r²SCAN+D3(BJ) predicts that Ge2Se3S (Cm) (remark: doubtful: it includes the strain energy of another functional's geometry) has an energy of mixing from GeSe2 and GeS2 in the Ibam structure of 2.319 meV/atom. PBE predicts that VMnAlC (P-6m2) has a lattice constant a of 2.888 Å and a lattice constant c of 12.70 Å.